Calculated properties

| Formula | Symmetry | Theory | Remark | Bulk modulus B$_0$ [GPa] |
|---|---|---|---|---|
| MgAl2SnAs4 | I-42m | PBE0 | - | 65 |
| C2 V1 Zr1 | P6$_3$/mmc, #194 | MACE-MPA-0 (machine-learned potential) | doubtful: it relaxed to a cell whose proportions differ from the given one's by over 8% | 283 |